{"compound": "the aqueous equilibrium [MoO3(C6H4O2)]²⁻ + C6H6O2 ⇌ [MoO2(C6H4O2)2]²⁻ + H2O", "system": "ligand, in any protonation state: catecholate", "method": "r2SCAN-D4/SMD//B3LYP-D4 with 12 explicit outer waters", "remark": "not checked against measurements, and ωB97M-V/SMD's mean absolute error on binding constants is 2.5 log units", "log10 of the equilibrium constant at 25 °C": 7.9}
{"compound": "the aqueous equilibrium [WO2(C2H3O2)(OH)(H2O)2] + C2H4O2 ⇌ [WO2(C2H4O2)2(OH)2] + H2O", "system": "ligand, in any protonation state: acetate", "method": "ωB97M-V/SMD//B3LYP-D4 with 12 explicit outer waters", "remark": "not checked against measurements, and ωB97M-V/SMD's mean absolute error on binding constants is 2.5 log units", "log10 of the equilibrium constant at 25 °C": -3.5, "standard Gibbs energy of reaction at 25 °C [kJ/mol]": 19.8}